Task: estimate the PET-OMAD-S (machine-learned potential) result for In5N2Sb3 (space group Imm2).
Answer: volume 23.1 Å³ per atom